First-principles data

Task: estimate the rev-vdW-DF2 result for the band of the bend of CH bonded to two C and Ru (mixed with the C-C stretch of CH bonded to two C and Ru; the 2nd highest in wavenumber of 4 such; 2 modes per cell) at the reacting site before the step O-H* + O-Ru(C5H5)* → (O)2Ru* + CpH (earlier: RuCp2 binds at O-H and loses Cp as CpH) on a-SiO2 (4.1 OH/nm²) (cell area 1.5 nm²) (remark: not checked against measurements; one small patch, and a learned potential made the glass).
Answer: infrared intensity (per cell, field normal to the surface) 1.5 km/mol